the second transition state in the aqueous cleavage of the Si-O bond of Si(GeH3)3-OH (a cluster model of SiGe) by F⁻, 3 further explicit waters, etchant at 1 mol/L, associative path; at this point: Si-O breaks and 2 H transfers / ωB97M-V/SMD//B3LYP-D4 / Wiberg bond index of the Si–O bond to the leaving group 0.14 / IAO-derived charge of the silicon center 0.66 e / IAO-derived partial atomic charge on the O being displaced -0.81 e
first intermediate in the aqueous cleavage of the Si-O bond of Si(OH)3-OGe(OH)3 (a cluster model of SiGe's oxide) by HF2⁻ with NH4⁺, 3 further explicit waters, etchant at 1 mol/L, its parts already together, associative path; at this point: adduct / ωB97M-V/SMD//B3LYP-D4 / Wiberg bond index of the Si–O bond to the leaving group 0.50 / IAO-derived charge of the silicon center 1.91 e / IAO-derived partial atomic charge on the O being displaced -0.92 e / new-bond Si–F Wiberg index 0.49
first transition state for Si–O bond cleavage in Si(OH)₃-OSi(OH)₃ (SiO₂ cluster model) by H₃PO₄ in water, 6 further explicit waters, etchant at 1 mol/L, associative path; at this point: Si-O forms / ωB97M-V/SMD//B3LYP-D4 / Wiberg bond index of the Si–O bond to the leaving group 0.71 / IAO-derived charge of the silicon center 1.91 e / IAO-derived partial atomic charge on the O being displaced -1.01 e / Wiberg bond index (WBI) for the incipient Si–O bond 0.21
first transition state in the aqueous cleavage of the Si-O bond of Si(OH)-O at a corner of the cage Si4O6, whose other corners bear H (a cluster model of SiO2) by H3PO4, 3 further explicit waters, etchant at 1 mol/L, associative path; at this point: Si-O forms / ωB97M-V/SMD//B3LYP-D4 / Wiberg bond index of the Si–O bond to the leaving group 0.66 / IAO-derived charge of the silicon center 1.89 e / IAO-derived partial atomic charge on the O being displaced -1.01 e / Wiberg bond index (WBI) for the incipient Si–O bond 0.19